Computed values

An In atom (neighbours O at 2.06, 2.13, 2.18, 2.19, 2.26 and 2.46 Å; nearest metal Zn at 2.97 Å; 5.59 Å from the defect) at an O vacancy (charge +1; the missing O was bonded to 2 In and 1 Ga; nearest metals In at 1.9 Å, In at 2.0 Å, Ga at 2.1 Å, Ga at 2.9 Å and In at 3.5 Å) in InGaZnO4 in a low-density amorphous state at 5.24 g/cm³ was studied in r²SCAN (remark: a learned potential made the glass; this form is never the stable one in HSE06), where its net s spin on the atom (in its PAW sphere) equals 0.003 electrons, its net p spin on the atom (in its PAW sphere) equals 0.002 electrons and its net d spin on the atom (in its PAW sphere) equals 0.001 electrons.
Within transition-state theory on HSE06-D3(BJ)//r2SCAN+rVV10, MoCl5 adsorbed on a full inhibitor layer of HCOOH (bound by HCOOH + OH* → CHO2* + H2O; 4.1 per nm²), less one molecule per cell, on amorphous SiO2 surface with an OH density of 4.1 nm⁻² (1.45 nm² cell, gas at 10 Pa) (remark: not checked against measurements; one patch of a glass that a learned potential made; the slab has a lower form; with estimated vibrations) is found to have a log10 of the equilibrium fractional coverage by the intact molecule, ignoring reactions (400 °C) of -6.5.